Computed values

Fe5Pt4Ni [No. 47] (ε_biax = +3.6% in the (001) plane, all other strains zero) was studied in GGA-PBEsol, where its calculated E_gap equals 0.0 eV.